Calculated properties

- α-tetrathiafulvalene (C<sub>6</sub>H<sub>4</sub>S<sub>4</sub>): r2SCAN+D3(BJ) (remark: without LO-TO splitting) highest zone-center phonon 3225 cm⁻¹
- Ni<sub>3</sub>Pt<sub>4</sub>Pd<sub>2</sub>Fe<sub>3</sub> (#10): EAM (force field) (remark: without LO-TO splitting) highest zone-center phonon 252 cm⁻¹
- C<sub>6</sub>N<sub>6</sub>O<sub>3</sub> (#14), pressurized to 2 GPa: HSE06+D3(BJ) (remark: without LO-TO splitting) highest zone-center phonon 2401 cm⁻¹
- ScZn<sub>2</sub>AgSe<sub>4</sub> (#6): DFT-PBEsol (remark: without LO-TO splitting) highest zone-center phonon 291 cm⁻¹
- WAu (Pm-3m): DFT-r2SCAN (remark: without LO-TO splitting) highest zone-center phonon 95 cm⁻¹
- Al<sub>3</sub>In<sub>4</sub>Sb<sub>2</sub>As<sub>5</sub> (#160): PET-MAD-S 1.6 (machine-learned potential) (remark: without LO-TO splitting) highest zone-center phonon 369 cm⁻¹
- PtNiAl2 (I-4m2): SevenNet-0 (machine-learned potential) (remark: without LO-TO splitting) highest zone-center phonon 305 cm⁻¹
- AlAg<sub>2</sub>BSe<sub>4</sub> (#82): SevenNet-l3i5 (machine-learned potential) (remark: without LO-TO splitting) highest zone-center phonon 564 cm⁻¹